{"formula": "Rh3Sb", "sg": "Pm-3m", "xc": "r²SCAN", "mean Bader basin volume (Rh) [Å³]": 15.1, "mean Bader basin volume (Sb) [Å³]": 15.3}
{"formula": "Ta3Ru2Rh", "sg": "#123", "xc": "r²SCAN", "states at Fermi level with spin-orbit coupling [per eV per atom]": 0.62, "cohesive energy with spin-orbit coupling [eV/atom]": 7.07}
{"formula": "Co2PtSn4", "sg": "#166", "xc": "r²SCAN", "field gradient Vzz (Co) [×10²¹ V/m²]": -3.51, "field gradient's asymmetry (Co)": 0.36, "quadrupole coupling size (Co) [MHz]": 35.7, "highest NQR line (Co) [MHz]": 7.55}
{"formula": "La4CO2S", "sg": "#10", "xc": "r²SCAN", "plasma frequency [eV]": 4.08, "rms Fermi velocity [×10⁵ m/s]": 6.12, "resistivity times mean free path [×10⁻¹⁶ Ω m²]": 19.1, "lowest plasma frequency [eV]": 3.75, "highest plasma frequency [eV]": 4.43, "resistivity times mean free path along best axis [×10⁻¹⁶ Ω m²]": 16.5}
{"formula": "LiVCoGa", "sg": "#216", "xc": "r²SCAN", "electrons per atom (filled shells, V 3d)": 4.0, "band centre from the valence band top (filled shells, V 3d) [eV]": -1.56, "electrons per atom (filled shells, Co 3d)": 7.9, "band centre from the valence band top (filled shells, Co 3d) [eV]": -1.80, "electrons per atom (filled shells, Ga 4s)": 1.2, "band centre from the valence band top (filled shells, Ga 4s) [eV]": -7.07}
{"formula": "CaMnOSe", "sg": "#29", "xc": "r²SCAN", "electron density of states mass [m_e]": 0.44, "effective density of conduction states at 300 K [per cm³]": 7.3e+18, "distance to the next conduction band of its spin [eV]": 0.04, "hole mass [m_e]": 4.5, "hole density of states mass [m_e]": 4.5, "effective density of valence states at 300 K [per cm³]": 2.4e+20}
{"formula": "rock-salt YbSe", "xc": "r2SCAN+rVV10", "bulk modulus [GPa]": 60, "experiment": "bulk modulus 61 GPa"}
{"formula": "NbPd2", "sg": "#139", "xc": "r²SCAN", "mean Bader basin volume (Nb) [Å³]": 13.1, "mean Bader basin volume (Pd) [Å³]": 17.3}
{"formula": "Hf2V3Ru", "sg": "#166", "xc": "r²SCAN", "colour CIELAB (L*)": 84, "colour CIELAB (a*)": 2, "colour CIELAB (b*)": 4, "colour CIELAB (C*)": 5}
{"formula": "Fe2AsTe3", "sg": "#6", "xc": "r²SCAN", "mean Bader charge (Fe) [e]": 0.34, "mean Bader charge (As) [e]": -0.29, "mean Bader charge (Te) [e]": -0.13}
{"formula": "V3Mo5", "sg": "#229", "xc": "r²SCAN", "bulk modulus [GPa]": 250}
{"formula": "Rb6AuBr3Cl2", "sg": "C2/m", "xc": "r2SCAN+rVV10 shifted to the HSE06 gap", "refractive index at 589 nm (at 34° from a)": 1.73, "refractive index at 589 nm (at 21° from c)": 1.73, "refractive index at 589 nm (along b)": 1.74}